Task: estimate the HSE06 hybrid DFT result for TlMgRhI6 (P312).
Answer: theoretical band gap Eg 2.15 eV

Q: What does HSE06 hybrid DFT give for KTlBa2Br6 (R3)?
A: The theoretical band gap Eg is 5.22 eV.

Task: estimate the HSE12s result for WCo3AlCu (I4/mmm) (remark: doubtful: the cell isn't fully relaxed).
Answer: theoretical band gap Eg 0.00 eV

Task: estimate the HSE06 hybrid DFT result for Cs2Sb2STe3 (P1).
Answer: theoretical band gap Eg 1.90 eV

Task: estimate the HSE06 hybrid DFT result for W2CrSe4Te2 (P3m1) (under uniaxial strain of -3.6% in the [0001] direction, other dimensions fixed) (remark: not the ground state; doubtful).
Answer: theoretical band gap Eg 1.18 eV

Task: estimate the HSE06 hybrid DFT result for Cd2SSe (R3m) (-3% biaxial strain parallel to (0001)).
Answer: theoretical band gap Eg 1.55 eV

Task: estimate the WC result for Pd5Ge2Si3 (P4/mmm) (in the Ru5Ge2Si3 lattice).
Answer: theoretical band gap Eg 0.00 eV

Task: estimate the evGW0@r2SCAN result for K2Na2SnO4 (C2/m) (in the K2Na2PbO4 lattice).
Answer: theoretical band gap Eg 2.86 eV